Formula & Symmetry & Case & Theory & Remark & Result \\
\hline
ZnF2(110) & - & ligand transfer F* + AlCl(CH3)2 → Cl* + AlF(CH3)2, which hands Cl to a top Zn atom (originally bonded to 5 F), 1.65 nm² cell & rev-vdW-DF2//r2SCAN+rVV10 & not checked against measurements & adsorption energy of the reactant in the initial state, negative when bound -1.73 eV; energy of the adsorbed product state with respect to the separated reactants -1.45 eV; reaction energy from the separated reactants to the separated products, in the surface's lowest form found -0.53 eV \\
SiFN(CH₃)₂(ads) → SiN(CH₃)₂(ads) + F(ads) on Ni-terminated δ-Ni₂Si(100) (axes b < a < c) & - & - & harmonic transition-state theory on optB88-vdW//rev-vdW-DF2 & the same calculation in rev-vdW-DF2 missed its lab check on barriers & base-10 logarithm of the forward reaction rate constant in s⁻¹ at 200 °C -0.6; base-10 logarithm of the forward reaction rate constant in s⁻¹ at 300 °C 1.7; base-10 logarithm of the forward reaction rate constant in s⁻¹ at 400 °C 3.4; log10 of the reverse rate coefficient in s⁻¹ per surface site at 300 °C, for unit coverages of the reacting species 7.6 \\
gaseous PhNMe2 & - & name: N,N-dimethylaniline & binary-encounter-Bethe (BEB) theory on Hartree-Fock orbitals with an ωB97M-V threshold & not checked against measurements & energy of the electron-impact ionisation cross-section maximum 74 eV \\
clean CoSi₂(111) surface with Si–Co–Si trilayer termination & - & surface Si atom (bonded to 3 Co and 3 Si, and to C of the adsorbate; level with the adsorbate-free surface's top heavy atom) beside reacted AlMe2Cl (split into CH3AlCl (on Co and Si) and CH3 (on Si)), areal coverage of 0.91 per square nanometer & RPBE ΔSCF on r2SCAN+rVV10 geometries & its lab check passed, but had no case like this; other products may be lower & Si 2p3/2 binding energy (referenced to the Fermi level, calibrated to one measured line) 99.09 eV; Si 2p3/2 relative binding energy (substrate line set to zero) -0.40 eV \\
NbRh & P2/m & - & RPBE & the lattice has imaginary phonons at 295 K in one or more functionals & unit-cell parameter a 4.9153 angstrom; cell parameter along the b axis 2.8702 angstrom; lattice parameter c 7.098 angstrom \\
amorphous In-Ga-Zn-O (In:Ga:Zn = 5:1:3) & - & In atom (neighbours O at 2.10, 2.13, 2.16, 2.17 and 2.37 Å; nearest metal Zn at 3.14 Å; 4.16 Å from the defect) at an O vacancy (charge +1; the missing O was bonded to 3 In and 1 Zn; nearest metals Zn at 1.8 Å, In at 2.1 Å, In at 2.2 Å, In at 2.8 Å and Zn at 3.0 Å) & LAK on r2SCAN geometries & not checked against measurements; a learned potential made the glass; it may ionize in a larger cell; the isotropic part lacks core polarization; this form is never the stable one in HSE06 & ¹¹⁵In isotropic hyperfine coupling constant 137 MHz; ¹¹⁵In hyperfine coupling tensor principal component (smallest in magnitude) 136 MHz; A_mid(¹¹⁵In) (hyperfine principal value of intermediate magnitude) 136 MHz; largest-magnitude principal value of the ¹¹⁵In hyperfine tensor 140 MHz \\
gaseous MoH4⁻ & - & quartet, anion of: molybdenum tetrahydride & ωB97X-D3(BJ) & - & Hirshfeld partial charge on molybdenum 0.00 e; q_Hirshfeld per H atom -0.25 e; unpaired spin population on molybdenum from Hirshfeld analysis 2.86; Hirshfeld spin density on each hydrogen atom 0.04 \\
SiO₂ (amorphous, surface OH: 4.1 nm⁻²) & - & band of the Si-O stretch of OH bonded to Si (mixed with the motion of the slab's own bonds; the lower in wavenumber of 2 such; 2 modes per cell) at the reacting site before the step O-H* + O-HfCl3* → (O)2HfCl2* + HCl (earlier: HfCl4 binds at O-H and loses Cl as HCl), 1.5 nm² per periodic cell & PBEsol & not checked against measurements; one small patch, and a learned potential made the glass & surface-normal component of the infrared intensity per cell 50 km/mol \\
Si in place of Hf at the 180° domain wall on (010) in polar orthorhombic (Pca21) HfO2 & - & with the tetragonal pattern kept and the polar layers in register, charge 0, defect at (0, 0, 0) of the non-polar parent's cell, one defect per 53 Å² of wall, wall moving with oxygen staying in its cation tetrahedron & PBEsol on r2SCAN+rVV10 geometries & not checked against measurements & domain-wall motion barrier without the defect, for the same wall area 0.234 eV \\
polar orthorhombic Pca21 phase of ZrO₂ in which lanthanum replaces 6.25% of the cations, filling consecutive cation planes normal to c one at a time, and 1.56% of the oxygen atoms are removed for charge balance & - & mechanically free Zr₃₀La₂O₆₃ cell, single-domain switching by way of Pbcm, oxygen traversing the cation layers & r²SCAN & the same calculation in r2SCAN+rVV10 missed its lab check; real films switch at far lower fields & E_c (intrinsic, max. path slope, forward) 13.3 MV/cm; intrinsic E_c from the steepest slope of the path (backward) 14.0 MV/cm \\
gas-phase dissociation CH2FCH2F⁻ (in loosely held pieces) → CH2FCH2⁻ (as loosely held pieces) + F & - & parent molecule: 1,2-difluoroethane & ωB97M-V//ωB97X-D3(BJ) & not checked against measurements; the ion is at best metastable; a dipole-bound anion wouldn't show in this basis & dissociation energy at 0 K 2.25 eV \\
Ti substituting for Al at the Σ5 (310)[001] symmetric tilt grain boundary in L12 Al3Sc & - & 0.95 solute atoms per nm² & r²SCAN & - & minimum Ti-Al internuclear distance 2.63 angstrom; minimum Ti-Sc internuclear distance 3.09 angstrom; Δδ_n (normal expansion, relative to clean GB) 0.01 angstrom \\
gas-phase dissociative ionization e⁻ + RhCp(CNMe) → RhCp⁺ + CNMe + 2 e⁻ & - & CNMe: methyl isocyanide & PBE0-D3(BJ)//ωB97X-D3(BJ) & not checked against measurements; a ground state's spin is unsure & E_th (thermochemical, 0 K) 8.53 eV \\
the reaction SiH2CH2CHCH2* → SiHCH2CHCH2* + H* on Si-terminated IrSi(011) (axes b < a < c) & - & - & harmonic transition-state theory on rev-vdW-DF2 & this method missed its lab check on barriers & base-10 logarithm of the forward reaction rate constant in s⁻¹ at 200 °C 10.5; base-10 logarithm of the forward reaction rate constant in s⁻¹ at 300 °C 11.0; base-10 logarithm of the forward reaction rate constant in s⁻¹ at 400 °C 11.3; log10 of the reverse rate coefficient in s⁻¹ per surface site at 300 °C, for unit coverages of the reacting species 9.0 \\
HfO₂ (Pca2₁) doped with Si at 6.25% of the cation sublattice & - & (111) growth plane, 0% biaxial strain, disorder represented by a single quasi-random Hf₃₀Si₂O₆₄ supercell & r2SCAN+rVV10 & - & cell volume per cation 32.94 Å³; average anion off-centering along the polar direction, relative to the fluorite sites 0.221 angstrom; σ_in-plane, mean (+ tensile, − compressive) -0.4 GPa \\
wurtzite-type AlN with yttrium substituted on 33.3% of the cation sites & - & (0001) layer biaxially strained by +2%, one quasi-random Al₃₂Y₁₆N₄₈ structure, one polar domain & r2SCAN+rVV10 & not checked against measurements & piezoelectric stress constant e33 2.37 C m⁻²; piezoelectric stress constant e31 -0.67 C m⁻²; piezoelectric stress constant e15 -0.27 C m⁻²; e31,f piezoelectric coefficient of a substrate-clamped film -1.97 C m⁻² \\
gas-phase reaction P(OtBu)3 → P(OH)(OtBu)2 + Me2C=CH2 & - & - & r2SCAN-D4//PBE0-D3(BJ) & not checked against measurements & heat of reaction at 298 K (ΔH, negative if exothermic) 58.5 kJ/mol \\
Si(nPr)(OMe)3 adsorbed on amorphous Si3N4 with 4.3 NH2 and 4.3 NH per nm² & - & 0.43 intact molecules per nm² & r2SCAN+rVV10 & not checked against measurements; one small patch, and a learned potential made the glass; the surface is metastable, as it has a lower form & adsorption energy (negative if bound) -0.88 eV \\
O-deficient orthorhombic Pca2_1 Hf₀.₅Zr₀.₅O₂ with uncompensated vacancies on 1.56% of the O sites & - & fully relaxed, one Hf₁₆Zr₁₆O₆₃ SQS, uniform shift-across (SA) switching path through Pbcm, O passing through the cation planes & r²SCAN & the same calculation in r2SCAN+rVV10 missed its lab check; real films switch at far lower fields & E_c (intrinsic, max. path slope, forward) 15.8 MV/cm; intrinsic E_c from the steepest slope of the path (backward) 15.9 MV/cm \\
amorphous HfO₂ with 6.7 F/nm² & - & ligand transfer F* + AlCl(CH3)2 → CH3* + AlFCl(CH3), which hands CH3 to a top Hf atom (originally bonded to 5 F and 1 O), 1.19 nm² slab cell & RPBE//r2SCAN+rVV10 & r2SCAN+rVV10 missed its lab check on barriers; one patch of a glass that a learned potential made; the barrier may be largely the molecule's release from another site; the surface is metastable, as it has a lower form & E_a from the adsorbed state 1.12 eV; relative energy of the transition state, with the separated reactants as zero 0.47 eV; reverse barrier height referenced to the adsorbed products 0.62 eV; max_(i<j) (E_j − E_i) along the reaction path, including desorption 1.12 eV \\
an isolated pair of neutral Na and Al atoms & - & lowest electronic state found, spin-unrestricted & scalar-relativistic r2SCAN & - & net number of unpaired electrons at 0.35 Å 0.00; net number of unpaired electrons at 0.4 Å 0.00; net number of unpaired electrons at 0.45 Å 0.00; net number of unpaired electrons at 0.5 Å 0.00; net number of unpaired electrons at 0.6 Å 2; net number of unpaired electrons at 0.7 Å 2 \\
nickel replacing aluminum at an asymmetric Σ27 (1 4̄ 1)/(1̄1 4̄ 5) grain boundary with 35.4° misorientation in CsCl-structured NiAl & - & areal antisite concentration of 3.83 nm⁻², lowest-energy geometry obtained & PBEsol + Landauer transport & the same calculation in r2SCAN missed its lab check on pure metals' clean boundaries; includes any change in the boundary's own structure & impurity-induced excess boundary resistance (resistance × area) 0.137 fΩ m² \\
single-atom Re on a free-standing graphene monolayer with a 4-atom vacancy (central C + 3 first neighbours) & - & - & r2SCAN+rVV10 & not checked against measurements; the atom falls into the opening, which then holds it; leaving the opening costs more & activation energy for penetration of the sheet from the site where it lands 0.00 eV \\
clean (110) surface of tungsten & - & reaction SiH3(nBu) → C4H11Si* + H* (by C-H scission; SiH3(nBu) = butylsilane), 10 Pa gas pressure, 1.13 nm² cell & transition-state theory on rev-vdW-DF2//r2SCAN+rVV10 & this method missed its lab check on sticking probabilities; a lower path may exist; assumes that the H is carried off; with estimated vibrations & log10(net TOF / s⁻¹) at 150 °C, without competing reactions 4.0; log10(net TOF / s⁻¹) at 250 °C, without competing reactions 4.4; log10(net TOF / s⁻¹) at 350 °C, without competing reactions 4.4; log10(net TOF / s⁻¹) at 450 °C, without competing reactions 4.3 \\
aqueous oxidation of the Si-Si bond of Si(OSiH3)2(SiH3)-SiH3 (a cluster model of silicon under its native oxide) by HO2⁻ & - & explicit solvation by 3 extra waters, 1 molar etchant, oxidation in more than one elementary step & B3LYP-D4/C-PCM & this method missed its lab check; rough, as its top isn't a saddle & rise in G at 25 °C evaluated between the same two points as the ωB97M-V barrier 28.9 kJ/mol \\
clean (110) surface of molybdenum & - & reaction [C5H13O2Si]* + Mo(CO)6 → [C5H13O2Si]Mo(CO)5* + CO at a full inhibitor layer of trimethoxy(propyl)silane (bound by Si(nPr)(OMe)3 → SiC5H13O2* + CH2O* + ½ H2; 2.0 per nm²), 10 Pa gas pressure, 1.54 nm² cell & transition-state theory on rev-vdW-DF2//r2SCAN+rVV10 & not checked against measurements; from a constrained structure, not a true saddle; the top may be a constrained point on the way into the layer; with estimated vibrations & Arrhenius activation energy for reaction from the adsorbed state (250 °C) 0.91 eV; decadic logarithm of the rate coefficient in s⁻¹ for reaction out of the adsorbed state at 250 °C 2.0; log10 of the rate constant of the reverse reaction in s⁻¹ at 250 °C -0.1; log10 of the reaction probability per impingement at T = 250 °C -11.2 \\
solid Cu2(C6H10)2(C2O4) (C6H10 has SMILES CCC#CCC, C2O4 has SMILES O=C([O-])C(=O)[O-]) & - & molecular crystal, space group P21/c, Z = 2 in the primitive cell & rev-vdW-DF2 & this method missed its lab check on differences between like compounds & zero-point energy change on sublimation -4.7 kJ/mol \\
(111) surface of iridium with 25% of its fcc hollows occupied by oxygen in a 2×2 superstructure & - & Si atom (bonded to 2 N and 2 C) of intact adsorbed SiMe2(NMe2)2, areal coverage of 0.98 per square nanometer & r2SCAN on r2SCAN+rVV10 geometries & the hole is probably overscreened in this small cell & Si Bader charge (core-hole state, incl. hole charge) 2.47 e; Bader electron gain ΔN of the adsorbate in response to core ionization (overestimates the transferred charge) 0.52 \\
gas-phase dissociative ionization e⁻ + InH2(NHtBu) → InH(NHtBu) + H⁺ + 2 e⁻ & - & - & CCSD(T)//ωB97X-D3(BJ) & not checked against measurements & E_th (thermochemical, 0 K) 16.66 eV \\
oxidation of the Ge–Si bond in the SiGe cluster model Ge(SiH₃)(OH)₂-SiH₃ by H₂O₂ in aqueous solution & - & explicit solvation by 3 extra waters, 1 molar etchant, oxidation in more than one elementary step & B3LYP-D4/C-PCM & this method missed its lab check; ωB97M-V's barriers for Ge and SiGe are far above those from measured etch rates & rise in G at 25 °C evaluated between the same two points as the ωB97M-V barrier 81.4 kJ/mol \\
clean TiN(100) & - & reaction BuCCH → C6H10* (in which its C bonds to the surface's N; BuCCH = 1-hexyne), in-plane cell area 1.16 nm² & r2SCAN+rVV10 & - & final-state (FS) bond length of the new C–N bond 1.44 angstrom \\
diamond cubic Si & Fd-3m & In on Si's site next to Sn on Si's site, charge 0, spin 1/2, about C3v symmetry, nucleus: In with 3 Si at 2.51 Å and 1 Sn at 2.80 Å, part of the defect, 2.8 Å from the atom with the most spin & HSE06 & the isotropic part lacks core polarization & smallest-magnitude principal value of the ¹¹⁵In hyperfine tensor 98.7 MHz; ¹¹⁵In A-tensor principal component (middle in magnitude) -148 MHz; largest-magnitude principal value of the ¹¹⁵In hyperfine tensor -148 MHz \\